Calculated properties

An O atom (bonded to 3 Ga; 2.66 Å from the defect) at interstitial H (charge -1; as H on metal; nearest metals Ga at 1.5 Å, Ga at 3.0 Å, Ga at 3.0 Å, Ga at 3.2 Å and Ga at 3.3 Å) in amorphous In-Ga mixed oxide with a molar In-to-Ga ratio of 1:5 was studied in DFT (r2SCAN) (remark: such values missed their lab check; a learned potential made the glass; usually not the lowest form at this charge), where its quadrupole coupling C_Q of ¹⁷O equals 7.20 MHz and its field-gradient asymmetry η equals 0.24.
the gas-phase ion-pair formation e⁻ + TeMe(NiPr2) → Te(NiPr2)⁺ + CH3⁻ + e⁻ was studied in r²SCAN-D4//ωB97X-D3(BJ) (remark: not checked against measurements; a ground state's spin is unsure), where its thermochemical threshold energy at 0 K equals 8.96 eV.
hexagonal Ti5Si3 (pentatitanium trisilicide) (space group P6_3/mcm) (Mn5Si3-type structure, in tension along [2-1-10], other stresses relaxed) was studied in RPBE, where its true tensile stress (at 1% tensile strain) equals 2.18 GPa, its true tensile stress (at 2.5% tensile strain) equals 5.33 GPa, its true tensile stress (at 5% tensile strain) equals 10.1 GPa, its true tensile stress (at 7.5% tensile strain) equals 14.2 GPa, its true tensile stress (at 10% tensile strain) equals 17.8 GPa and its true tensile stress (at 12.5% tensile strain) equals 20.7 GPa.
Within PBEsol on HSE06 geometries, the model's 3 O atoms bonded to two Al in the amorphous Al2O3 in a stack of amorphous HfO2 on amorphous Al2O3 (remark: atoms' shifts narrowly missed their lab check; one small model of the interface) is found to have a mean initial-state O 1s binding-energy shift (relative to the mean line inside the amorphous Al2O3) of -0.63 eV, a lowest initial-state O 1s binding-energy shift (relative to the mean line inside the amorphous Al2O3) of -0.85 eV and a highest initial-state O 1s binding-energy shift (relative to the mean line inside the amorphous Al2O3) of -0.34 eV.
Titanium impurity atoms dissolved in trigonal Nb2N (niobium subnitride) (space group P-31m) (rich limits set by the pure elements or spontaneous vacancies, ignoring other compounds) was studied in RPBE on r²SCAN geometries (remark: the same calculation in r2SCAN missed its lab check), where its equilibrium activation energy of diffusion by Nb vacancies, from its most stable site (Nb-rich) equals 5.66 eV and its equilibrium activation energy of diffusion by Nb vacancies, from its most stable site (N-rich) equals 4.44 eV.
An O atom (neighbours Ga at 1.83 Å (which has 4 O), Zn at 1.95 Å (4 O), In at 2.08 Å (6 O); 1.52 Å from the defect) at an O vacancy (charge +2; the missing O was bonded to 2 In and 1 Ga; nearest metals Ga at 2.2 Å, In at 2.3 Å, In at 2.4 Å, Zn at 3.0 Å and In at 3.0 Å) in amorphous InGaZnO_x (In/Ga/Zn molar ratio 4/1/1) was studied in LAK with a full core hole on r²SCAN geometries (remark: such values missed their lab check; a learned potential made the glass; includes a lasting rearrangement of the glass), where its shift of the onset of the O K-edge absorption (relative to the same atom without the defect) equals 0.19 eV and its shift of the centroid of the O K-edge absorption (relative to the same atom without the defect) equals 0.37 eV.
Within transition-state theory on ωB97M-V//r²SCAN+rVV10 with a CCSD(T) cluster correction, the etch step (*C)2CH2 + H(g) → (*C)CH3 + *C• (H• breaking the C-C back bond; once the site has reacted with 1 H2) on diamond(111), with one H on each top C atom (0.88 nm² cell) (remark: this method missed its lab check on barriers; semilocal DFT tends to lower or remove radicals' barriers) is found to have a log10 of the rate of crossing the barrier in s⁻¹ (from the gas at 1 Torr, per free site, 25 °C) of -15.2, a log10 of the rate of crossing the barrier in s⁻¹ (from the gas at 1 Torr, per free site, 250 °C) of -6.5 and a log10 of the rate of crossing the barrier in s⁻¹ (from the gas at 1 Torr, per free site, 600 °C) of -1.8.
gaseous TiH2F (name: fluorodihydridotitanium) was studied in G0W0@ωB97X-D3(BJ)//ωB97X-D3(BJ) (remark: not checked against measurements; an electronic state is unsure), where its binding energy of occupied level 1 (counted from the highest, with levels of like energy grouped) equals 9.3 eV, its binding energy of occupied level 2 (counted from the highest, with levels of like energy grouped) equals 10.9 eV, its binding energy of occupied level 3 (counted from the highest, with levels of like energy grouped) equals 10.9 eV, its binding energy of occupied level 4 (counted from the highest, with levels of like energy grouped) equals 11.6 eV, its binding energy of occupied level 5 (counted from the highest, with levels of like energy grouped) equals 11.8 eV and its binding energy of occupied level 6 (counted from the highest, with levels of like energy grouped) equals 15.3 eV.
Within hybrid DFT (HSE06), the Ti_Al-Hf_Al associate in 2H-aluminium nitride (charge -1, spin 3/2, about C1 symmetry, nucleus: Al with 4 N at 1.85 to 1.92 Å, 2.93 Å from the atom with the most spin) (remark: the ground state is unsure; the isotropic part lacks core polarization) is found to have an isotropic ²⁷Al hyperfine coupling a of 0.82 MHz and an axial ²⁷Al hyperfine coupling b (A∥ = a + 2b) of 2.31 MHz.
The recoil ejection of O from the surface of initially bare cubic TaN(100), then modified (added O: 10.4 per nm²) (kick along the outward normal to the O atom, which has 2 O-Ta bonds to the surface and is outermost, 0.77 nm² cell at 0 K, one trajectory after a recoil of 9.677 eV) was studied in r²SCAN molecular dynamics, where its rise of the O (at 5.14 fs) equals 0.54 Å, its rise of the O (at 11.28 fs) equals 1.06 Å, its rise of the O (at 19.58 fs) equals 1.58 Å, its rise of the O (at 30.57 fs) equals 2.08 Å, its rise of the O (at 44.23 fs) equals 2.56 Å and its rise of the O (at 60.1 fs) equals 3.02 Å.
Within DFT (r2SCAN), a Ga atom (bonded to 4 O; to 5 O without the defect; 2.30 Å from the defect) at an O vacancy with one H 3.1 Å away (charge -1; as H on metal; the missing O was bonded to 3 Ga; the metals nearest to the vacant site are Ga at 1.6 Å, Ga at 2.3 Å, Ga at 2.6 Å, Ga at 3.0 Å and Zn at 3.2 Å) in amorphous In-Ga-Zn oxide (In:Ga:Zn = 1:4:1) (remark: such values missed their lab check; a learned potential made the glass; it may ionize in a larger cell; metals trap two of the electrons, and in HSE06 such forms are almost never as stable as charge +1; includes a lasting rearrangement of the glass) is found to have a quadrupole coupling C_Q of ⁷¹Ga of -11.8 MHz and a field-gradient asymmetry η of 0.36.
Within BEEF-vdW on rescaled rev-vdW-DF2 geometries, Ni on one N site 2.1 Å below the TiN(100) surface (remark: the same calculation in rev-vdW-DF2 missed its lab check on pure metals) is found to have a substitution energy (Ni taken from ferromagnetic solid Ni, N returned to gaseous NH3 minus 3/2 H2) of 4.36 eV and a segregation energy (from the like site 4.3 Å deep, negative if this site is favored) of 0.06 eV.
Within ωB97X-D3(BJ), the gas-phase ligand exchange HfF4 + SiH2I2 → HfF3I + SiH2FI is found to have an activation entropy at 298 K and 1 bar (from separated reactants, singlet path) of -160.9 J/(mol K) and a zero-point contribution to the activation enthalpy (from separated reactants, singlet path) of 3.5 kJ/mol.
the ligand redistribution AlH(CH3)2(g) + SnCl4(g) → AlH(CH3)Cl(g) + Sn(CH3)Cl3(g) was studied in ωB97X-D3(BJ), where its Al-C distance (reacting bond in the first reactant) equals 1.95 Å, its Al-C Mayer bond order (reacting bond in the first reactant) equals 1.06, its Hirshfeld charge on the Al in the first reactant equals 0.55 e, its Sn-Cl distance (reacting bond in the second reactant) equals 2.28 Å, its Sn-Cl Mayer bond order (reacting bond in the second reactant) equals 1.04 and its Hirshfeld charge on the Sn in the second reactant equals 0.56 e.
B replacing Si at a full screw dislocation in cubic SiC (carborundum) (space group F-43m) (Burgers vector 1/2⟨110⟩, line along ⟨110⟩, core structure: glide set, reconstructed with a double period, one defect per 12.3 Å of line) was studied in HSE06 on r²SCAN geometries (remark: the same calculation in r2SCAN missed its lab check in Si), where its binding energy to the dislocation (positive if they attract, Fermi level 0.49 eV above the valence band) equals 2.89 eV and its binding energy to the dislocation (positive if they attract, Fermi level 2.23 eV above the valence band) equals 0.38 eV.
Hf_Mg in cubic MgO (magnesium monoxide) (space group Fm-3m) (net spin 0 μB at charge +2 and 1 μB at charge +1) was studied in DFT (r2SCAN) (remark: such energies were too low in their lab check), where its vertical photoionization energy (electron release from charge +1) equals 2.18 eV and its vertical emission energy if radiative (hole capture at charge +1) equals 3.52 eV.
Within rev-vdW-DF2//r²SCAN+rVV10, the reaction Cr* + 3 F* + 2 Ga(NMe2)3(g) → Cr vacancy + CrF(NMe2)2(g) + 2 GaF(NMe2)2(g) at a top Cr atom (originally bonded to 5 F) on fivefold-coordinated site on CrF3(01-12) (1.27 nm² cell) (remark: r2SCAN+rVV10 missed its lab check on which materials etch; includes a rearrangement of the surface; its electronic state is in doubt) is found to have an overall reaction energy per atom removed of 4.16 eV.
thermal ALD of W on W(110) from W(CH3)6, then N2O (doses: 10 Pa for 2 s then 100 Pa for 10 s, with 5 s purges) was studied in a mean-field microkinetic model on optB88-vdW//rev-vdW-DF2 (worse than guessing on published processes) (remark: this model missed its lab check; the model has no sink for the precursor's carbon, so any that stays limits growth; no sign that the precursor is stable; saturation is unsure, as dense layers rebuild the surface), where its highest temperature of the ALD window (scanned from 50 to 400 °C) equals 400 °C.
The reaction Si-Si + HCl → Si-Cl + H-Si of one molecule with one Si-Si bond in a-Si:H with 10 at.% H (H12Si108 model) (at one 2.41 Å bond picked as typical, with the attacked Si bonded to 4 Si, and the leaving Si to 4 Si at angles of 90°, 107° and 118° to the bond) was studied in r²SCAN on r²SCAN+rVV10 geometries (remark: the same calculation in r2SCAN+rVV10 missed its lab check on reaction energies; a learned potential made the glass; some cells of the glass have a lower form), where its reaction energy (from the free gas and the empty glass, negative if favourable) equals -0.28 eV.
An O atom (bonded to 2 Si at 1.70 to 1.71 Å and 1 Hf at 2.43 Å; 1.6 Å from the defect's centre; 0.5 Å into the amorphous SiO2 from the interface) at an O vacancy (charge +2; 0.6 Å into the amorphous SiO2 from the interface) in a stack of monoclinic-phase (001) HfO2 on top of a-SiO2 was studied in HSE06 ΔSCF (remark: atoms' shifts narrowly missed their lab check; one small model of the interface; atoms move off their sites; includes this model's interface dipole), where its core-level O 1s binding-energy shift (relative to the mean line inside the monoclinic HfO2 without the defect) equals 3.22 eV.
Within HSE06-D3(BJ)//r²SCAN+rVV10, the ligand transfer O* + COF2 → O-COF* + F*, which hands F to a top Al atom (originally bonded to 3 O) on pristine amorphous Al2O3 surface (1.11 nm² cell) (remark: not checked against measurements; one patch of a glass that a learned potential made) is found to have an adsorption energy before reaction (negative if bound) of -1.41 eV and a reaction energy (from the separated reactants to the product) of -2.15 eV.
An Al atom (bonded to 5 O at 1.77 to 2.25 Å; 3.3 Å from the defect's centre; 1.9 Å into the amorphous Al2O3 from the interface at the Ga face (0001) of Al0.25Ga0.75N) at interstitial H (charge +1; 0.7 Å into the amorphous Al2O3 from the interface at the Ga face (0001) of Al0.25Ga0.75N) in a stack of (0001) Al0.25Ga0.75N capped with Al2O3 was studied in PBEsol ΔSCF on HSE06 geometries (remark: atoms' shifts narrowly missed their lab check; one small model of the interface; the glass has partly ordered; a bond of the stack has broken; the frozen core made Al's shifts 12% off in test molecules), where its core-level Al 2p binding-energy shift (relative to the same atom without the defect) equals 0.26 eV, its initial-state part of the Al 2p shift (relative to the same atom without the defect) equals 0.28 eV and its final-state (screening) part of the Al 2p shift (relative to the same atom without the defect) equals -0.02 eV.
A hydroxyl's O at interstitial H (charge +1) in a-InGaZnO4 (cooling rate 3 K/ps) was studied in r²SCAN with half a core hole (remark: such values missed their lab check; a learned potential made the glass; some sites include a lasting rearrangement of the glass), where its onset of the O K-edge absorption (where the cross-section reaches 0.25 Mb, with 1 eV broadening, calibrated to ZnO's measured peak, mean over the 4 sites where it's bonded to 1 In and 1 Ga) equals 533.38 eV, its onset of the O K-edge absorption (where the cross-section reaches 0.25 Mb, with 1 eV broadening, calibrated to ZnO's measured peak, mean over the 3 sites where it's bonded to 1 In, 1 Ga and 1 Zn) equals 533.75 eV, its onset of the O K-edge absorption (where the cross-section reaches 0.25 Mb, with 1 eV broadening, calibrated to ZnO's measured peak, mean over the 3 sites where it's bonded to 1 In and 1 Zn) equals 533.22 eV, its onset of the O K-edge absorption (where the cross-section reaches 0.25 Mb, with 1 eV broadening, calibrated to ZnO's measured peak, mean over the 4 sites where it's bonded to 1 In and 2 Zn) equals 533.83 eV, its centroid of the O K-edge absorption (over 528 to 548 eV, with 1 eV broadening, calibrated to ZnO's measured peak, mean over 33 sites) equals 540.12 eV and its centroid of the O K-edge absorption (over 528 to 548 eV, with 1 eV broadening, calibrated to ZnO's measured peak, lowest of 33 sites) equals 539.64 eV.
Within r²SCAN on r²SCAN+rVV10 geometries, a Cl atom (bonded to Si, and to 2 Hf of the surface; one of 2 alike) of intact adsorbed SiCl4 on pristine monoclinic HfO2(001) (coverage 0.95 per nm²) (remark: the surface is metastable, as it has a lower form; at best metastable, as a reacted form is lower) is found to have a Bader charge of Cl (ground state) of -0.71 e, a Bader charge of Cl (with the core hole, counting its charge) of -0.02 e, an adsorbate's gain of Bader electrons with the core hole (which overstates the charge transfer) of 0.22 and a range of the initial-state Cl 2p3/2 shifts over the like atoms (highest less lowest) of 0.26 eV.
Within r²SCAN+rVV10 + transition-state theory with a kT/h prefactor, the •Si≡Si3 defect near the SiO2/Si(001) interface in model 3 (0.8 Å into the Si from interface 2, total charge 0, reaction: Si• + HF → Si-F + H) (remark: one path at one site in one model; the released atom ends up bonded, not free; not checked against measurements) is found to have a log10 of the zero-point-corrected forward rate per second (at 125 °C) of 1.9 and a log10 of the zero-point-corrected forward rate per second (at 400 °C) of 6.7.
Within harmonic transition-state theory on rev-vdW-DF2, the reaction Co(acac)2* → Co(acac)* + acac* on Co/Si-terminated CoSi(100) precovered with 14.1 Si per nm² (1.56 nm² cell, acac: acetylacetonate) (remark: this method missed its lab check on clean surfaces' barriers; the surface itself rearranges; an adsorbed state may be short-lived; DFT didn't follow the whole path; may be too fast, as any rise to the separated fragments isn't counted) is found to have a log10 of the forward rate constant in s⁻¹ (200 °C) of 4.8, a log10 of the forward rate constant in s⁻¹ (300 °C) of 6.3 and a log10 of the forward rate constant in s⁻¹ (400 °C) of 7.4.
the fourth intermediate in the aqueous cleavage of the Si-O bond of Si(OH)F2-OSi(OH)3 (a cluster model of SiO2) by two HF (3 further explicit waters, etchant at 1 mol/L, its parts already together, associative path; at this point: adduct) was studied in ωB97M-V/SMD//B3LYP-D4, where its Si-O Wiberg bond order (bond to the leaving group) equals 0.38, its intrinsic atomic orbital charge on the central Si equals 2.00 e and its intrinsic atomic orbital charge on the leaving O equals -0.86 e.
Co on Zn's site in MgZn7Se8 (space group F-43m) (an ordered alloy, on the 4b site with 4 Se neighbours at a mean 2.47 Å, with the pure elements as reservoirs) was studied in hybrid DFT (HSE06) (remark: a hybrid suits this metal reservoir poorly; not checked against measurements), where its formation energy with Fermi level in mid gap equals 0.20 eV, its most stable charge with Fermi level in mid gap equals 0.00 e and its formation energy with Fermi level at valence band top (charge 0) equals 0.20 eV.
Within PBEsol on r²SCAN+rVV10 geometries, a (11-20) 180° domain wall decorated with a nitrogen vacancy in wurtzite GaN (the armchair inversion boundary, charge +1, one defect per 114 Å² of wall, wall moving held flat) (remark: not checked against measurements; uncorrected for its images' field, which can attract the wall) is found to have a barrier for the wall to step through the defect (easier direction) of 1.895 eV, a barrier for the wall to step through the defect (harder direction) of 1.895 eV, a highest overall climb for the wall to pass the defect (easier direction) of 2.458 eV and a highest overall climb for the wall to pass the defect (harder direction) of 2.459 eV.
One triplet O2 molecule in non-crystalline TiO2 (at one cell's bottleneck, in a ring of 5 Ti and 5 O atoms, centred 1.63 Å from the nearest atom of the undisturbed glass, closest contact O to O 2.26 Å) was studied in r²SCAN on r²SCAN+rVV10 geometries (remark: not checked against measurements; a learned potential made the glass; bonds of the glass change; the search can miss sites where the gas takes an electron or reacts), where its barrier to permeation (highest point of the easiest path through the glass, relative to the free gas) equals 2.87 eV and its barrier to diffusion (highest point of the easiest path through the glass, relative to the lowest site) equals 2.50 eV.
the gas-phase dissociation Si(nBu)F3 → SiF3 + nBu was studied in CCSD(T)//ωB97X-D3(BJ) (remark: not checked against measurements), where its bond dissociation energy at 0 K equals 4.24 eV.
gaseous MnCp(CO)(NCMe)⁺ (sextet, cation of: (acetonitrile)(carbonyl)(cyclopentadienyl)manganese) was studied in B2GP-PLYP-D3(BJ)//ωB97X-D3(BJ) (remark: a ground state's spin is unsure), where its electronic energy of the quartet relative to the sextet equals 0.41 eV.